* rhombohedral AlLaO₃ [R3̄c, no. 167], lanthanum–oxygen divacancy, global-minimum configuration found for each charge state: HSE06 hybrid DFT (remark: rough, as the host's stress is far from linear; the supercell may bias an open shell's anisotropy; a charge isn't stable at this strain; not checked against measurements) Fermi level above EV at which the stable charge state changes between 0 and -1, for a hydrostatic volume change of +1.5% 0.526 eV, thermodynamic transition level (0/-1) relative to the valence band maximum, uniaxial stress along [100] giving -1% strain, energetically preferred orientation 0.444 eV
* 4H-SiC, F incorporated on the C sublattice neighboring a C monovacancy, global-minimum configuration found for each charge state: HSE06 hybrid DFT (remark: its two charges lie on unlike sites or axes; not checked against measurements) Fermi level above EV at which the stable charge state changes between +1 and 0, for a hydrostatic volume change of +1.5% 2.195 eV, defect level E(+1/0) − Ev, (001) biaxial strain of +2% 1.781 eV, thermodynamic transition level (+1/0) relative to the valence band maximum, uniaxial stress along [100] giving +1% strain, energetically preferred orientation 2.100 eV
* monoclinic ZnGaInO₄ [P2/m, no. 10], N incorporated on the O sublattice neighboring an In monovacancy, ordered cation sublattice, most stable configuration taken separately for each charge state: HSE06 hybrid DFT (remark: depends on the cell's size; the supercell may bias an open shell's anisotropy; a charge isn't stable at this strain; not checked against measurements) Fermi level above EV at which the stable charge state changes between +2 and +1, for a hydrostatic volume change of +1.5% 2.474 eV, defect level E(+2/+1) − Ev, uniaxially stressed along [100] to -1% strain 2.372 eV